monoclinic titanium niobium sulfide (TiNb3S8) (C2/m) / r2SCAN+D3(BJ) (remark: without LO-TO splitting) / highest optical phonon frequency at Γ: 403 cm^-1